Simulation summary

Pd4Sn3Si (R3); PBE; formation energy from the elements -0.37 eV/atom
Rb2LiFeF6 (rubidium lithium iron fluoride) (R-3m); PBE+U; total magnetic moment per atom 0.50 Bohr magnetons per atom
PbPS3, ultrathin sheet; optB86b-vdW; calculated band gap 2.05 eV
MgTiO3 (magnesium titanium oxide) (Cm); PBEsol; electron effective mass m* 2.83 m_0
Os-Ru-Al compound OsRuAl4 (C2/m), +2.4% shear strain between [010] and [100]; PBE; E_strain 4.373 meV atom⁻¹; shear stress 4.172 GPa
Mo-Pt-Al compound Mo6PtAl (Pm-3), +1.6% biaxial strain in the (110) plane, other dimensions held; PBEsol; ⟨dNN⟩ 2.537 Å; minimum first-shell coordination distance d_min of Al 2.763 Å; longest Al bond length in the first coordination shell 2.793 Å
HfZrS2Se2 (Pm), +2.4% uniaxial strain along [010], other dimensions held; PBE+D3(BJ) (remark: without LO-TO splitting); ω_max(Γ) 298 cm^-1
Fe2O3 (iron oxide) (R-3c), -4.5% biaxial strain in the (0001) plane, other dimensions held; MACE-MPA-0 (machine-learned potential); E_strain 51.29 meV atom⁻¹; average in-plane stress (tensile positive) -16.93 GPa
Ga6TeSe2S3, ultrathin sheet, +1.6% uniaxial strain along a shortest lattice vector, other dimensions held; r2SCAN+D3(BJ) (remark: doubtful); EA 4.09 eV
Sr2TiNbO6 (strontium titanium niobium oxide) (P4/mmm); PBEsol; cell length a 5.593 Å; c-axis lattice parameter 3.971 Å; density 5.508 g/cm³; ⟨dNN⟩ 2.139 Å; minimum first-shell coordination distance d_min of Ti 1.969 Å; longest Ti bond length in the first coordination shell 1.985 Å
SiGe (C2/m); r2SCAN; formation energy from the elements 0.01 eV/atom
FePtAs (iron platinum arsenide) (P-62m), -2.4% biaxial strain in the (0001) plane; PBE; cell length a 7.205 Å; c-axis lattice parameter 2.976 Å; density 12.13 g/cm³; ⟨dNN⟩ 2.473 Å; minimum first-shell coordination distance d_min of Fe 2.488 Å; longest Fe bond length in the first coordination shell 2.976 Å
YSc2In2N5 (yttrium scandium indium nitride) (Imm2), -2% biaxial strain in the (001) plane; optB88-vdW; mh* (harmonic average over directions) 0.389 m_0
WMo2ReSe8 (tungsten molybdenum rhenium selenide) (P-6m2), +2% biaxial strain in the (0001) plane, other dimensions held; PBE+D3(BJ) (remark: doubtful: the average over energy may be far from the value at the Fermi level itself, and can even change the other way); DOS near EF (about ±0.4 eV) 0.264 states/eV per atom
Zr2AgCuSi4 (zirconium silver copper silicide) (P-4m2), +1% uniaxial strain along [110]; PBEsol; cell length a 3.734 Å; c-axis lattice parameter 9.128 Å; density 6.082 g/cm³; ⟨dNN⟩ 2.610 Å; minimum first-shell coordination distance d_min of Si 2.540 Å; longest Si bond length in the first coordination shell 2.804 Å
Zr-Pd compound ZrPd5 (F-43m); PBEsol; density 10.87 g/cm³; ⟨dNN⟩ 2.706 Å; cell length a 7.249 Å; avg. 1NN shell distance (Pd site) 2.753 Å
Ge2SSe (Pmn21); rev-vdW-DF2 (remark: without LO-TO splitting); ω_max(Γ) 291 cm^-1
TiCr2NbO8 (titanium chromium niobium oxide) (Cmmm), on the lattice of TiRu2NbO8; r2SCAN; DOS near EF (about ±0.4 eV) 0.219 states/eV per atom; near-EF spin polarization 99.99 %; maximum site-projected spin moment 2.159 μ_B
wurtzite CdS (P63mc); PBE (remark: doubtful); average electronic part of the relative permittivity 6.114; long-wavelength index of refraction (isotropic average) 2.473; vs measured: electronic permittivity = 5.3, refractive index = 2.506 (wurtzite, at 589 nm, 293 K)
Sb2BP2As (Cm); LDA; formation energy from the elements 0.21 eV/atom
zinc-blende HfC, +3% uniaxial strain along [001]; HSE06@PBE; calculated band gap 0.86 eV
SiGeN2O (P2_1); r2SCAN; average volume per atom 12.8 Å³/atom
Pb3ZrTi2O9 (lead zirconium titanium oxide) (P4/mmm); PBE+U; calculated band gap 2.21 eV
Fe2Rh3In (P-3m1), -0.5% biaxial strain in the (11-20) plane; PBEsol; average volume per atom 14.0 Å³/atom